{"formula": "C2H8ClNOGe", "sg": "P-1", "case": "at 1.5 GPa", "xc": "rVV10", "theoretical smallest direct gap [eV]": 3.732}
{"formula": "OsPbF₆", "sg": "R3̄", "xc": "SevenNet-l3i5 (machine-learned potential)", "lowest optical phonon at the zone centre (negative if imaginary) [cm⁻¹]": -49.51}